{"compound": "(110) surface of RuAl with 1.0 terrace Br per nm²", "system": "etch step *Al + *Br → AlBr(g) (the Al is an adatom, and takes Br from the terrace), 1.00 nm² cell", "method": "r2SCAN+rVV10", "remark": "r2SCAN+rVV10's magnetism here may be an artefact", "Al-Br separation at the saddle point (bond formed in the reaction) [angstrom]": 2.47, "interatomic Al-Br distance in the activated complex (bond cleaved by the reaction) [angstrom]": 2.97, "Ru–Br distance at the saddle point, shorter of two bonds broken by the reaction [angstrom]": 3.47, "Ru-Br distance at the transition state, a bond that the reaction breaks, longer of two [angstrom]": 3.48, "lower bound on the imaginary frequency of the transition state [cm⁻¹]": 54}